Relaxed structures from a DFT study of Ir(C2H4)2Cp adsorbed on Ir(111) precovered with 1.2 (Cp) per nm²

They can include metastable forms and reference structures, such as a clean host or a free molecule. Learned potentials proposed many of the starting structures, and made any amorphous part.

A slab (C19H23Ir151), relaxed in rev-vdW-DF2 with the first 100 atoms held:
193
Lattice="13.643 0 0 -6.8215 11.8152 0 0 0 35" pbc="T T F"
Ir 1.364 0.788 6
Ir 4.093 0.788 6
Ir 6.821 0.788 6
Ir 9.55 0.788 6
Ir 12.279 0.788 6
Ir 0 3.151 6
Ir 2.729 3.151 6
Ir 5.457 3.151 6
Ir 8.186 3.151 6
Ir 10.914 3.151 6
Ir -1.364 5.514 6
Ir 1.364 5.514 6
Ir 4.093 5.514 6
Ir 6.822 5.514 6
Ir 9.55 5.514 6
Ir -2.729 7.877 6
Ir 0 7.877 6
Ir 2.729 7.877 6
Ir 5.457 7.877 6
Ir 8.186 7.877 6
Ir -4.093 10.24 6
Ir -1.364 10.24 6
Ir 1.364 10.24 6
Ir 4.093 10.24 6
Ir 6.822 10.24 6
Ir 0 0 8.228
Ir 2.729 0 8.228
Ir 5.457 0 8.228
Ir 8.186 0 8.228
Ir 10.914 0 8.228
Ir -1.364 2.363 8.228
Ir 1.364 2.363 8.228
Ir 4.093 2.363 8.228
Ir 6.822 2.363 8.228
Ir 9.55 2.363 8.228
Ir -2.729 4.726 8.228
Ir 0 4.726 8.228
Ir 2.729 4.726 8.228
Ir 5.457 4.726 8.228
Ir 8.186 4.726 8.228
Ir -4.093 7.089 8.228
Ir -1.364 7.089 8.228
Ir 1.364 7.089 8.228
Ir 4.093 7.089 8.228
Ir 6.821 7.089 8.228
Ir -5.457 9.452 8.228
Ir -2.729 9.452 8.228
Ir 0 9.452 8.228
Ir 2.729 9.452 8.228
Ir 5.457 9.452 8.228
Ir 0 1.575 10.456
Ir 2.729 1.575 10.456
Ir 5.457 1.575 10.456
Ir 8.186 1.575 10.456
Ir 10.914 1.575 10.456
Ir -1.364 3.938 10.456
Ir 1.364 3.938 10.456
Ir 4.093 3.938 10.456
Ir 6.822 3.938 10.456
Ir 9.55 3.938 10.456
Ir -2.729 6.301 10.456
Ir 0 6.301 10.456
Ir 2.729 6.301 10.456
Ir 5.457 6.301 10.456
Ir 8.186 6.301 10.456
Ir -4.093 8.665 10.456
Ir -1.364 8.665 10.456
Ir 1.364 8.665 10.456
Ir 4.093 8.665 10.456
Ir 6.821 8.665 10.456
Ir -5.457 11.027 10.456
Ir -2.729 11.027 10.456
Ir 0 11.027 10.456
Ir 2.729 11.027 10.456
Ir 5.457 11.027 10.456
Ir 1.364 0.788 12.684
Ir 4.093 0.788 12.684
Ir 6.821 0.788 12.684
Ir 9.55 0.788 12.684
Ir 12.279 0.788 12.684
Ir 0 3.151 12.684
Ir 2.729 3.151 12.684
Ir 5.457 3.151 12.684
Ir 8.186 3.151 12.684
Ir 10.914 3.151 12.684
Ir -1.364 5.514 12.684
Ir 1.364 5.514 12.684
Ir 4.093 5.514 12.684
Ir 6.822 5.514 12.684
Ir 9.55 5.514 12.684
Ir -2.729 7.877 12.684
Ir 0 7.877 12.684
Ir 2.729 7.877 12.684
Ir 5.457 7.877 12.684
Ir 8.186 7.877 12.684
Ir -4.093 10.24 12.684
Ir -1.364 10.24 12.684
Ir 1.364 10.24 12.684
Ir 4.093 10.24 12.684
Ir 6.822 10.24 12.684
Ir 2.722 0.004 14.907
Ir 5.458 0.001 14.892
Ir -1.354 2.356 14.889
Ir 1.37 2.376 14.912
Ir 4.092 2.386 14.909
Ir 6.82 2.364 14.889
Ir 9.553 2.36 14.895
Ir -2.724 4.725 14.895
Ir 0.02 4.715 14.921
Ir 2.731 4.724 14.92
Ir 5.441 4.721 14.918
Ir 8.185 4.727 14.898
Ir -1.355 7.086 14.896
Ir 1.38 7.081 14.907
Ir 4.093 7.089 14.925
Ir 6.817 7.106 14.918
Ir 9.548 7.09 14.891
Ir 0.009 9.447 14.897
Ir 2.744 9.443 14.908
Ir 8.166 9.442 14.91
Ir -2.729 9.451 14.892
Ir 5.46 9.451 14.92
Ir 1.371 11.809 14.897
Ir 4.113 11.805 14.921
Ir 6.813 11.804 14.912
Ir 5.498 6.277 17.049
Ir 2.736 1.535 17.055
Ir -0.022 1.589 17.074
Ir 5.479 1.556 17.07
Ir 8.185 1.575 17.079
Ir 10.909 1.598 17.078
Ir -1.385 3.932 17.073
Ir 6.842 3.92 17.071
Ir 9.551 3.938 17.091
Ir -2.728 6.305 17.077
Ir -0.034 6.324 17.06
Ir 2.714 6.318 17.149
Ir 8.21 6.291 17.074
Ir -4.065 8.655 17.071
Ir -1.368 8.667 17.084
Ir 1.348 8.674 17.077
Ir 4.071 8.669 17.149
Ir -5.418 11.041 17.055
Ir -2.72 11.023 17.077
Ir -0.004 11.03 17.084
Ir 2.692 11.046 17.06
Ir 1.33 3.931 17.277
Ir 4.125 3.925 17.277
Ir 6.848 8.645 17.276
Ir 5.447 11.062 17.276
C 2.726 5.731 19.199
C 4.582 8.957 19.199
C 1.992 3.452 19.321
C 3.482 3.456 19.318
C 1.545 4.817 19.282
C 3.915 4.827 19.278
C 5.96 8.378 19.279
C 6.93 9.439 19.318
C 4.784 10.437 19.28
C 6.189 10.732 19.32
H 8.023 5.824 19.579
H 0.592 5.152 19.692
H 4.869 5.163 19.691
H 6.15 7.387 19.694
H 4.011 11.095 19.682
H 1.421 2.633 19.761
H 4.061 2.643 19.759
H -1.873 4.834 19.806
H 2.715 6.617 19.845
H 3.809 8.524 19.845
H 7.922 9.344 19.76
H 6.615 11.636 19.757
H 7.933 2.388 19.922
H 11.107 2.241 19.967
H 6.97 3.938 20.005
H 9.531 6.65 20.201
C 8.685 5.998 20.443
C 7.651 3.254 20.532
C -2.159 4.311 20.72
C 11.129 2.939 20.804
Ir 9.317 4.228 21.408
C 8.162 5.96 21.779
H 7.096 5.755 21.924
C 7.576 3.137 21.959
C -2.307 4.899 22.03
C 10.738 2.673 22.159
H -2.085 5.932 22.289
H 7.826 2.18 22.425
H 10.406 1.71 22.542
H 6.835 3.713 22.52
H 8.585 6.614 22.548
C 10.905 3.873 22.937
H 10.756 3.976 24.008
